Computed values

Cu2ZnSiS2Se2 [Fmm2], Ga substituting for Si, 1 in 4 by OFR2 (remark: doubtful: it includes the strain energy of another functional's geometry) -> substitution energy -0.3 eV
MgAu2Bi [P4/mmm], (110) surface, 4.8 Å film by PBEsol+D3 -> density of states within about 0.2 eV of the Fermi level 0.478 states/eV per atom
(11-20)-oriented CdHgSSe surface [P3m1, No. 156], film 6.3 angstroms in thickness by r2SCAN meta-GGA -> electron affinity 4.2 eV
Ca3HfTi2Ir3Ga3 [Imm2, No. 44] by r²SCAN+SOC (remark: doubtful) -> mean electron mass 0.95 electron masses
Hf3Ni4Si4 [Immm, No. 71], neutral nickel vacancy, 33 atoms per supercell by r²SCAN-L -> density of states within about 0.4 eV of the Fermi level 0.399 states/eV per atom
Zr2Br3ClI4 [P1, No. 1] by r²SCAN0 (remark: doubtful: it includes the strain energy of another functional's geometry) -> energy of mixing from ZrBr2I2 and ZrCl2I2 in the C2/c structure 0.350 meV/atom
MgAuZn2 [I-4m2], (100) surface, 8.1 Å film by HSE06 hybrid DFT (remark: doubtful) -> density of states within about 0.2 eV of the Fermi level 0.245 states/eV per atom
(1 0 0)-oriented SrAg2Al2 surface [I4/mmm, No. 139], film 6.5 angstroms in thickness by SCAN+rVV10 -> work function 3.4 eV
InAl7PAs7 [Cm, No. 8], neutral phosphorus antisite on the arsenic site (site 4 of 5), 32 atoms per supercell, pure elements as reference by r2SCAN meta-GGA -> defect formation energy -0.1 eV
Zr6Ti12O [R-3m], neutral Ti vacancy (13-fold site), 38-atom cell, from the pure elements by r2SCAN meta-GGA -> defect formation energy 2.2 eV
(1 0 0)-oriented LaPd4Sn2 surface [P42/mnm, No. 136], film 8.0 angstroms in thickness by r2SCAN meta-GGA -> calculated band gap 0.0 eV
(0 1 0)-oriented Na3Sr2CaSb2Bi surface [Amm2, No. 38], film 13.9 angstroms in thickness by AM05 (remark: doubtful: it includes the strain energy of another functional's geometry) -> surface energy 0.7 J/m²